Computed values

| formula | space group | case | method | remark | electron band mass [mₑ] |
|---|---|---|---|---|---|
| 2H-YCuO2 | P63/mmc | - | PBE | - | 0.73 |
| GeSi3 | P3m1 | at 1 GPa | PBEsol | doubtful: the gap is so narrow that the bands may be inverted | 0.27 |
| ScInO₃ | R32, rhombohedral | - | PBE | - | 0.35 |
| Si₆Ge₅Sn | P3m1, trigonal | - | revPBE | doubtful: the gap is so narrow that the bands may be inverted | 0.29 |
| ordered CdS₀.₂₅Te₀.₇₅ | Pmm2, orthorhombic | - | PBEsol+D3 | - | 0.07 |
| InBNP | P-6m2, hexagonal | - | rVV10 | - | 0.27 |
| Rb₂SnF₆ | P-3, trigonal | - | LDA | - | 0.61 |
| TiSiC₂ | P6₃mc, hexagonal | ε_biax = +1.5% in the (0001) plane | PBE | - | 0.40 |
| PbCdSeTe | R3m, rhombohedral | - | r2SCAN | doubtful: the gap is so narrow that the bands may be inverted | 0.18 |
| LuVS₄ | I4₁/amd, tetragonal | - | PBEsol | - | 0.49 |
| KCoO₄ | I4₁/a, tetragonal | - | AM05 | - | 2.37 |
| PtPdS₄ | - | atomically thin sheet, biaxially strained in plane by -1.5% | PBE | doubtful | 0.42 |